Calculated properties

formula & symmetry & system & method & remark & isotropic hyperfine parameter a(⁶⁹Ga) [MHz] & b(⁶⁹Ga) (axial hf term, A∥ = a + 2b) [MHz] \\
\hline
monoclinic InGaZnO4 (IGZO) & P2/m & gallium-site aluminum neighboring a zinc vacancy, Ga and Zn ordered in rows, charge -1, spin 1/2, about C1 symmetry, nucleus: Ga with 4 O at 1.83 to 1.89 Å, 2.39 Å from the atom with the most spin & DD-PBE0 on HSE06 geometries & this charge is never the stable one; the isotropic part lacks core polarization & -55.4 & 1.08 \\
β-gallium(III) oxide & - & oxygen-site nitrogen neighboring an interstitial hydrogen atom, charge +1, spin 1/2, on the O site with 3 Ga at a mean 1.87 Å, about C1 symmetry, nucleus: Ga with 3 O at 1.80 to 1.94 Å and 1 N at 1.87 Å, 1.87 Å from the atom with the most spin & PBEsol on HSE06 geometries & this charge is never the stable one; the isotropic part lacks core polarization & -127 & 2.87 \\